{"compound": "rutile-phase TiO₂ containing 1 Al in place of Ti and 1 F in place of O per 8 formula units", "system": "lowest-energy config. found, (001) film, 0% biaxial strain, SG Cm, ideal rutile axes a ≤ b, single-domain, 0 K, const. strain", "method": "DFT (PBEsol)", "remark": "the same calculation in r2SCAN+rVV10 missed its lab check; the cell is polar, so this may be a frozen ferroelectric's response; undoped rutile TiO2 comes out much too soft", "lowest principal static permittivity": 81.1, "middle principal static permittivity": 83.5, "highest principal static permittivity": 172}
{"compound": "Ba-substituted perovskite SrTiO₃ (4 Ba on Sr sites per 8 formula units)", "system": "one quasi-random cell, (001) film at 0% biaxial strain, space group Cc, pseudocubic axes a ≤ b, single domain at 0 K and fixed strain", "method": "DFT (PBEsol)", "remark": "the same calculation in r2SCAN+rVV10 missed its lab check; functionals disagree over twofold along one direction; for one orientation of the dopants; the cell is polar, so this may be a frozen ferroelectric's response; omits the quantum motion that keeps real SrTiO3 non-polar", "lowest principal static permittivity": 64.1, "middle principal static permittivity": 134, "highest principal static permittivity": 143}
{"compound": "Sn-substituted perovskite CaTiO₃ (3 Sn on Ti sites per 8 formula units)", "system": "monodomain at 0 K and constant strain, one unstressed quasi-random configuration, SG P1, pseudocubic lattice parameters a ≤ b ≤ c", "method": "DFT-LDA", "remark": "the same calculation in r2SCAN+rVV10 missed its lab check; the cell is polar, so this may be a frozen ferroelectric's response; r2SCAN+rVV10 overestimates undoped CaTiO3's permittivity", "lowest principal static permittivity": 47.1, "middle principal static permittivity": 92.5, "highest principal static permittivity": 120}
{"compound": "Ruddlesden-Popper phase Sr₄Zr₃O₁₀", "system": "stress-free, space group P21/c, the ideal Ruddlesden-Popper cell's axes a ≤ b, single domain at 0 K and fixed strain", "method": "DFT-LDA", "remark": "the Ruddlesden-Popper cell can't hold tilts that may lower it", "lowest principal static permittivity": 20.7, "middle principal static permittivity": 27.9, "highest principal static permittivity": 32.6}
{"compound": "Ba-substituted perovskite SrZrO₃ (6 Ba on Sr sites per 8 formula units)", "system": "single SQS realization, relaxed to zero stress then held at constant strain, P21/m symmetry, a ≤ b ≤ c in the pseudocubic frame, monodomain state at 0 K", "method": "DFT (PBEsol)", "remark": "the same calculation in r2SCAN+rVV10 missed its lab check", "lowest principal static permittivity": 43.8, "middle principal static permittivity": 54.6, "highest principal static permittivity": 57.0}
{"compound": "rutile-phase TiO₂ containing 1 Ta in place of Ti and 1 N in place of O per 16 formula units", "system": "Cm symmetry, lowest in energy of the configurations tested, zero-stress cell, axes as in ideal rutile (a ≤ b), single domain at constant strain and 0 K", "method": "DFT-LDA", "remark": "the same calculation in r2SCAN+rVV10 missed its lab check; functionals disagree over twofold along one direction; functionals disagree on how polar it is; the cell is polar, so this may be a frozen ferroelectric's response; undoped rutile TiO2 comes out much too soft", "lowest principal static permittivity": 182, "middle principal static permittivity": 257, "highest principal static permittivity": 319}
{"compound": "rutile-type TiO₂ with 1 substitutional Al on the Ti sublattice and 1 interstitial H per 8-formula-unit cell", "system": "pseudomorphic (110) film on MoO₂, lowest-energy arrangement identified, space group P1, parent rutile axes, a ≤ b, single-domain constant-strain response at 0 K", "method": "r2SCAN+rVV10 with PBEsol's Born charges and ε∞", "remark": "this method missed its lab check; undoped rutile TiO2 comes out much too soft", "lowest principal static permittivity": 32.4, "middle principal static permittivity": 49.7, "highest principal static permittivity": 67.8}
{"compound": "oxygen-deficient Zn-doped rutile TiO₂ (1 Ti-site Zn and 1 O vacancy in 12 f.u.)", "system": "lowest arrangement found, stress-free, space group Pm, the ideal rutile cell's axes a ≤ b, single domain at 0 K and fixed strain", "method": "DFT (PBEsol)", "remark": "the same calculation in r2SCAN+rVV10 missed its lab check; a very soft mode makes the permittivity uncertain along one axis; the cell is polar, so this may be a frozen ferroelectric's response; undoped rutile TiO2 comes out much too soft", "lowest principal static permittivity": 103, "middle principal static permittivity": 116, "highest principal static permittivity": 401}
{"compound": "defective CaTiO₃ (perovskite, 8 f.u. cell, 1 Ti vacancy + 2 O vacancies)", "system": "minimum-energy configuration among those sampled, fully optimized, P1 symmetry, a ≤ b ≤ c in pseudocubic notation, monodomain, clamped-cell response at 0 K", "method": "r2SCAN+rVV10 with PBEsol's Born charges and ε∞", "remark": "this method missed its lab check; the cell is polar, so this may be a frozen ferroelectric's response; r2SCAN+rVV10 overestimates undoped CaTiO3's permittivity", "lowest principal static permittivity": 62.4, "middle principal static permittivity": 69.7, "highest principal static permittivity": 101}
{"compound": "anatase-based superlattice with TiO₂ and ZrO₂ layers parallel to the (001) plane", "system": "2 and 2 cation planes in turn, stress-free, space group P21/m, the ideal anatase cell's axes a ≤ b, single domain at 0 K and fixed strain", "method": "DFT-LDA", "remark": "the same calculation in r2SCAN+rVV10 missed its lab check", "lowest principal static permittivity": 13.5, "middle principal static permittivity": 30.1, "highest principal static permittivity": 38.5}
{"compound": "SrTiO₃ in the perovskite structure with 1 H_i and 1 Ti-site Ga per 8 f.u.", "system": "minimum-energy configuration among those sampled, fully optimized, P1 symmetry, a ≤ b ≤ c in pseudocubic notation, monodomain, clamped-cell response at 0 K", "method": "DFT (PBEsol)", "remark": "the same calculation in r2SCAN+rVV10 missed its lab check; a very soft mode makes the permittivity uncertain along one axis; functionals disagree over twofold along one direction; functionals disagree on whether it's polar; the cell is polar, so this may be a frozen ferroelectric's response; omits the quantum motion that keeps real SrTiO3 non-polar", "lowest principal static permittivity": 93.8, "middle principal static permittivity": 124, "highest principal static permittivity": 342}
{"compound": "perovskite-type SrTiO₃ in which lanthanum replaces 1 of the strontium atoms and aluminum replaces 1 of the titanium atoms in 4 formula units", "system": "lowest-energy config. found, film: (110), biaxial strain: +2%, SG P1, axes: pseudocubic with a ≤ b, single domain, const. strain, T = 0 K", "method": "DFT-LDA", "remark": "the same calculation in r2SCAN+rVV10 missed its lab check; functionals disagree on how polar it is; for one orientation of the dopants; the cell is polar, so this may be a frozen ferroelectric's response; omits the quantum motion that keeps real SrTiO3 non-polar", "lowest principal static permittivity": 87.9, "middle principal static permittivity": 104, "highest principal static permittivity": 233}